Simulation summary

According to DSH, TiSrSi2O7 in Cmcm, orthorhombic has a calculated largest energy gap near the Fermi level of 8.346 eV and a calculated occupied-unoccupied gap of 8.346 eV.
At the LDA level, Sb substituting for S (next to 3 Cd and 1 Mg) in MgCdSSe in P3m1 (1 in 8) (remark: doubtful: the moment doesn't fit the electron count, so bands are partly filled on this k-mesh) shows a cell spin magnetic moment of 0.559 μ_B and a max. atomic spin moment ms of 0.312 μ_B.
According to r2SCAN, a Ta atom occupying an In lattice site in rock-salt indium phosphide in Fm-3m, cubic (site fraction 1/16) has an a-axis length of 5.490 Å, a mean dopant-site bond length (CN = 6) of 2.596 Å and a ΔV/V (per-atom volumes) of -0.202 %.
According to HSE06, a F atom occupying a C lattice site in tetragonal yttrium dicarbide in I4/mmm, tetragonal (site fraction 1/16) has a substitutional energy of -2.26 eV.
At the vdW-DF3-opt2 level, CdCu2GeS3Te in Cm, monoclinic shows a calculated occupied-unoccupied gap of 0.104 eV.
At the r2SCAN level, a neutral La vacancy in Ga7AuLa2 in P-4m2, tetragonal (30 atoms/cell) shows an average outward movement of the atoms coordinating the defect site of -0.031 Å and a maximum host-atom displacement of 0.081 Å.
According to MACE-MPA-0 (machine-learned potential), Cu3Ag2Co2 in C2/m, monoclinic has a modulus of rigidity (Hill average) of 34.62 GPa, a VRH-averaged elastic modulus E of 94.39 GPa, a Poisson's ratio from the Hill-averaged bulk and shear moduli of 0.363, a polycrystalline P-wave velocity of 4.197 km/s, a transverse sound velocity vt of the polycrystalline aggregate of 1.945 km/s and an elastic Debye temperature θD of 273.3 K.
At the OFR2 level, a P atom occupying a Te lattice site in Sc4As3Te in Cmmm, orthorhombic (site fraction 1/4) (remark: doubtful: it includes the strain energy of another functional's geometry) shows a substitutional energy of -0.66 eV.